{"compound": "CF_ad → C_ad + F_ad on the (111) surface of Cu", "method": "rev-vdW-DF2", "transition-state C–F bond length for the bond being broken [Å]": 2.08, "ν‡ (magnitude of the imaginary frequency, fixed slab) [1/cm]": 215, "q_ads(TS), net Bader charge [e]": -1.05, "E_ZPE(TS) − E_ZPE(IS) [eV]": -0.05}
{"compound": "loss of one F atom from adsorbed CF3C(O)O to the Ir(111) surface, leaving CF2C(O)O* and F*", "method": "rev-vdW-DF2", "remark": "the barrier may be too low, as DFT didn't follow the whole path", "transition-state C–F bond length for the bond being broken [Å]": 2.08, "ν‡ (magnitude of the imaginary frequency, fixed slab) [1/cm]": 187, "q_ads(TS), net Bader charge [e]": -0.85, "E_ZPE(TS) − E_ZPE(IS) [eV]": -0.08}